Computed values

1. Al4P3As in R-3m: DFT (r2SCAN) density of states N(E) averaged over approximately E_F ± 0.2 eV 0.245 states/eV per atom